We ran r2SCAN on a metal with a share of the trapped electrons at an O vacancy holding one H (charge -1; with two electrons trapped on metals) in amorphous mixed oxide of indium, gallium and zinc in the atomic proportions 1:4:1 (remark: such values missed their lab check; a learned potential made the glass; some sites may ionize in a larger cell; some sites include a lasting rearrangement of the glass; most sites are probably less stable than at charge +1) and found that its mean absolute ⁶⁷Zn quadrupolar coupling constant C_Q over 4 sites where that atom is Zn is 21.4 MHz, its lower end of the range of ⁶⁷Zn C_Q magnitudes across 4 sites occupied by zinc is 12.1 MHz, its largest absolute ⁶⁷Zn quadrupole coupling constant C_Q among 4 sites occupied by Zn is 36.2 MHz, its SD (1σ) of abs(C_Q) for ⁶⁷Zn over 4 Zn sites is 11.6 MHz, its mean absolute ⁷¹Ga NQCC (C_Q) across 31 sites where that atom is Ga is 24.5 MHz and its ⁷¹Ga nuclear quadrupole coupling constant C_Q (smallest absolute value, 31 sites with Ga in that position) is 8.0 MHz.